HISS run on O vacancy with added 2 H near the interface of amorphous SiO2 on amorphous InGaZnO4 (model 2), 1.8 Å deep in a-SiO2, measured from interface 2 (remark: one site in one model; shallow levels aren't counted; the passivant doesn't stay bonded at the defect; its depth differs with its charge) finished: q(EF = E_VBM), a-InGaZnO4 = 4 e, charge state of lowest formation energy at the conduction band minimum of amorphous InGaZnO4 = 0.00 e
HSE06 run on oxygen vacancy with incorporated sulfur near the interface between amorphous Al2O3 and the amorphous InGaZnO4 beneath it, 0.4 Å deep in a-Al2O3, measured from interface 2 (remark: one site in one model; shallow levels aren't counted; includes a wider rearrangement of the stack; its depth differs with its charge) finished: q(EF = E_VBM), a-InGaZnO4 = 4 e, charge state of lowest formation energy at the conduction band minimum of amorphous InGaZnO4 = 0.00 e